Calculated properties

formula & symmetry & theory & result \\
\hline
Au$_4$GaSn & #12 & DFT (r2SCAN) & real part of the relative permittivity at 633 nm -15; imaginary part of the dielectric function at 633 nm 18 \\
SrSiTeO6 & P-31c & DFT (r2SCAN) & d$_{NN}$(Si–O) 1.80 Å; d$_{NN}$(Te–O) 1.93 Å; d$_{NN}$(Sr–O) 2.53 Å \\
Ca$_2$Ga$_2$GeRh$_5$ & #127 & DFT (r2SCAN) & Rh 4d orbital occupancy per atom 8.5; rhodium 4d band centre (filled states only, Fermi level at zero) -2.38 eV; Ga 4s orbital occupancy per atom 1.2; gallium 4s band centre (filled states only, Fermi level at zero) -7.31 eV; Ga 4p orbital occupancy per atom 2.3; gallium 4p band centre (filled states only, Fermi level at zero) -3.36 eV \\
AlLaNNi & #129 & DFT (r2SCAN) & Al 3p orbital occupancy per atom 1.9; aluminum 3p band centre (filled states only, Fermi level at zero) -2.93 eV; N 2p orbital occupancy per atom 4.1; nitrogen 2p band centre (filled states only, Fermi level at zero) -3.16 eV \\